Simulation summary

Task: estimate the GGA-PBEsol result for Ba2Sr4MgIn (space group P4mm) (remark: doubtful).
Answer: excess enthalpy over a mechanical mixture of P4mm BaSr₂Mg and P4mm BaSr₂In -4.548 meV/atom